According to DD-r2SCANH with spin-orbit coupling, HgBaSe in P4/nmm has a calculated band gap E_g of 0.57 eV.

At the DFT-r2SCAN level, the (20-1) MnMgO3 surface in C2/m (remark: may be polar) shows a γ_surf of 1.32 J m-2.

At the optB86b-vdW level, B2S3 in P-62c shows a formation energy of -0.40 eV atom⁻¹. As measured, B2S3 (phase not stated) has a formation enthalpy of -57.5 kcal/mol, or -0.499 eV/atom (298 K).

According to a search for surface states (r2SCAN), SrSO4 in P21/c (face: (1 1 0)) has a calculated total extent of surface states into the band gap of 0.51 eV, a calculated in-gap extent of occupied surface states above the bulk VBM of 0.26 eV and a calculated band gap narrowing due to unoccupied surface states of 0.24 eV.